First-principles data

* Zr3Pd2N2 [R-3m], (10-14) surface: PBEsol surface energy σ 1.41 J m⁻²